formula & symmetry & theory & net magnetic moment μ [μB per atom] \\
\hline
Na2Np2HfS6 & C2/m & r2SCAN & 0.73 \\
CeClH$_2$O$_2$ & P2$_1$/m & r2SCAN+U & 0.17 \\
Cu$_4$Si$_4$Yb$_3$ & Immm & r2SCAN & 0.08 \\
CeTiSbO6 & P312 & r2SCAN+U & 0.11 \\
NiPd6Zn2 & Fmmm & r2SCAN & 0.17 \\
CuCrTiS4 & P2 & r2SCAN & 0.00 \\
YCo12 & I4/mmm & r2SCAN & 1.61 \\
La3Mn2Sn7 & Cmmm & r2SCAN & 0.00 \\